First-principles data

A15 trimolybdenum silicide, dilute Al dopant by r²SCAN -> solution energy of Al on the Si site -1.10 eV, ΔH_sol(Al on Si site) at saturation -0.01 eV, Al_Si defect relaxation volume ΔV_rel 2.2 Å^3, Al–vacancy binding energy for Al on the Si site -0.07 eV